Calculated properties

crystal	space group	method	volumetric mass density [g/cm³]	formation energy ΔEcp relative to the most competing phases [meV atom⁻¹]	cohesive energy (E_coh) [eV atom⁻¹]	density of states at the Fermi level [per eV per atom]
Fe₄NaS₂	P4₂/mnm	r²SCAN	5.17	268	3.95	0.24
OsTi₃	Pm3̄n	r²SCAN	8.87	123	5.86	1.12